{"compound": "monoclinic Na2CoSnO4", "space_group": "C2/m, monoclinic", "system": "ε_biax = +2% in the (001) plane, all other strains zero", "method": "PET-OMat-S (machine-learned potential)", "E(ε) − E(0) [meV/atom]": 6.512, "average in-plane stress (σxx + σyy)/2 (tensile > 0) [GPa]": 4.158}